First-principles data

We ran r²SCAN+rVV10 on tetragonal CsRbCdCl4 (space group I4mm, No. 107) and found that its formation energy from the elements is -1.98 eV atom⁻¹. When orthorhombic Y4Al3Si (space group Imm2, No. 44) is calculated with r2SCAN, the formation energy from the elements is -0.60 eV atom⁻¹. When HfPt12Sn3 (space group P4/mmm) is calculated with r2SCAN, the formation energy from the elements is -0.59 eV atom⁻¹. We ran r²SCAN+rVV10 on monoclinic Rb2NaTlCl4 (space group P2/m, No. 10) and found that its formation energy from the elements is -1.93 eV atom⁻¹. We ran r2SCAN on monoclinic Na2Cu2PaSe4 (space group C2/m, No. 12) and found that its formation energy from the elements is -1.11 eV atom⁻¹. When orthorhombic Y3CuAl4 (space group Pmmn, No. 59) is calculated with r2SCAN, the formation energy from the elements is -0.42 eV atom⁻¹. When monoclinic BaAsH (space group P21/m, No. 11) is calculated with r²SCAN+rVV10, the formation energy from the elements is -0.91 eV atom⁻¹. We ran r²SCAN+rVV10 on orthorhombic La2Si2I (space group Imma, No. 74) and found that its formation energy from the elements is -1.08 eV atom⁻¹. We ran r2SCAN on orthorhombic CuAu5Al (space group Cmcm, No. 63) and found that its formation energy from the elements is -0.12 eV atom⁻¹. When orthorhombic CeMgN2 (space group Pnma, No. 62) is calculated with r2SCAN, the formation energy from the elements is -1.32 eV atom⁻¹. When P4S4 (phase not stated) is measured, the formation enthalpy is -170.5 kJ/mol (298 K). We ran r²SCAN+rVV10 on alpha-P4S4 (space group C2/c) and found that its formation energy from the elements is -0.16 eV atom⁻¹. We ran r2SCAN on orthorhombic La2Ga3Sn3 (space group Pmmm, No. 47) and found that its formation energy from the elements is -0.54 eV atom⁻¹. We ran r²SCAN+rVV10 on rhombohedral K4Ce3InS8 (space group R-3m, No. 166) and found that its formation energy from the elements is -1.86 eV atom⁻¹. We ran r²SCAN+rVV10 on hexagonal Li2Ba2AsP (space group P-6m2, No. 187) and found that its formation energy from the elements is -1.15 eV atom⁻¹. When rhombohedral Ba4N2ICl (space group R-3m, No. 166) is calculated with r²SCAN+rVV10, the formation energy from the elements is -1.49 eV atom⁻¹. We ran r2SCAN on orthorhombic Ba2IrCu (space group Amm2, No. 38) and found that its formation energy from the elements is -0.13 eV atom⁻¹. When cubic YRh2Zn (space group Fm-3m, No. 225) is calculated with r2SCAN, the formation energy from the elements is -0.65 eV atom⁻¹. We ran r2SCAN on orthorhombic Mg2CuAg5 (space group Pbam, No. 55) and found that its formation energy from the elements is -0.08 eV atom⁻¹. When orthorhombic Ag2AuZn3 (space group Fmmm, No. 69) is calculated with r2SCAN, the formation energy from the elements is -0.08 eV atom⁻¹. We ran r2SCAN on monoclinic Bi2ZnO4 (space group C2/m, No. 12) and found that its formation energy from the elements is -1.32 eV atom⁻¹. When cubic MnIr2Zn (space group Fm-3m, No. 225) is calculated with r2SCAN, the formation energy from the elements is -0.34 eV atom⁻¹. We ran r2SCAN on monoclinic Zr5O2N5 (space group Cm, No. 8) and found that its formation energy from the elements is -2.27 eV atom⁻¹. When FrLi2Bi (space group Pmmn) is calculated with r²SCAN+rVV10, the formation energy from the elements is -0.59 eV atom⁻¹. When rhombohedral YMg2Au2Zn2 (space group R-3m, No. 166) is calculated with r2SCAN, the formation energy from the elements is -0.53 eV atom⁻¹.